macedonite (PbTiO<sub>3</sub>) (-2% equibiaxial strain in (001)) was studied in GW (G₀W₀@PBE), where its calculated electronic band gap equals 3.6 eV.